Simulation summary

1. WTiMo2S8 [Pmm2], neutral S vacancy (next to 2 Mo and 1 W), 24-atom cell: rVV10 electronic DOS in a window of about ±0.4 eV centered on the Fermi energy 0.415 states/eV per atom
2. As1 Nb4 Ni1 [#124]: DFT (LDA) electronic DOS in a window of about ±0.4 eV centered on the Fermi energy 0.890 states/eV per atom
3. Cu6 Mg1 O8 [#225]: DFT-PBEsol electronic DOS in a window of about ±0.4 eV centered on the Fermi energy 0.453 states/eV per atom
4. Ag1 As4 Ca2 Pd3 [#115], neutral arsenic-on-silver antisite (As_{Ag}), 40-atom supercell: DFT-r2SCAN electronic DOS in a window of about ±0.4 eV centered on the Fermi energy 0.346 states/eV per atom
5. Y2NiGe3 [P6/mmm]: DFT (LDA) electronic DOS in a window of about ±0.4 eV centered on the Fermi energy 0.387 states/eV per atom
6. Hf2 P1 Se2 [#12]: r2SCAN+D3(BJ) electronic DOS in a window of about ±0.4 eV centered on the Fermi energy 0.266 states/eV per atom
7. Ir1 Sn1 [#164], tungsten dopant on a tin site (W_{Sn}), 1-in-18 replacement: DFT (LDA) electronic DOS in a window of about ±0.4 eV centered on the Fermi energy 0.425 states/eV per atom
8. Al1 Pd6 Ta1 [#123]: DFT-r2SCAN electronic DOS in a window of about ±0.4 eV centered on the Fermi energy 0.207 states/eV per atom
9. Sc4SnSe2S [Imma]: DFT-PBEsol electronic DOS in a window of about ±0.4 eV centered on the Fermi energy 0.457 states/eV per atom, Hill-averaged shear modulus GH 47.18 GPa, E_VRH 119.4 GPa, enthalpy of mixing ΔH_mix from the Cmmm end members Sc₄SnSe₃ and Sc₄SnS₃ 22.47 meV/atom, νH 0.265, longitudinal sound speed in the polycrystalline material 5.432 km/s
10. Sr3InO [Pm-3m], neutral Sr vacancy, 40-atom cell: SG4 electronic DOS in a window of about ±0.4 eV centered on the Fermi energy 0.686 states/eV per atom
11. Al2 C3 Ti5 [#166]: DFT-HSE06 electronic DOS in a window of about ±0.4 eV centered on the Fermi energy 0.253 states/eV per atom
12. Ir4 Mo5 Rh1 [#123]: DFT-HSE06 electronic DOS in a window of about ±0.4 eV centered on the Fermi energy 0.397 states/eV per atom
13. Al2 C2 Mo3 Nb1 [#156], silicon dopant on an aluminum site (Si_{Al}) (next to 6 Al, 3 Mo and 3 Nb), 1-in-8 replacement: DFT-PBEsol electronic DOS in a window of about ±0.4 eV centered on the Fermi energy 0.545 states/eV per atom
14. G-phase MnAl₁₂: rev-vdW-DF2 electronic DOS in a window of about ±0.4 eV centered on the Fermi energy 0.303 states/eV per atom
15. Ga2 Mg6 Pt1 [#189], copper dopant on a platinum site (Cu_{Pt}), Cu doping level: 16.7%: DFT-r2SCAN electronic DOS in a window of about ±0.4 eV centered on the Fermi energy 0.331 states/eV per atom
16. B2 W1 [#166], titanium dopant on a tungsten site (Ti_{W}), Ti doping level: 7.14%: DFT-PBEsol electronic DOS in a window of about ±0.4 eV centered on the Fermi energy 0.279 states/eV per atom